First-principles data

| crystal | symmetry | case | method | remark | substitution energy E_sub [eV] |
|---|---|---|---|---|---|
| Cr3C2 | Cmcm | W substituting for Cr (site 1 of 2), 1 in 18 | HSE06 hybrid DFT | doubtful: it includes the strain energy of another functional's geometry | -0.15 |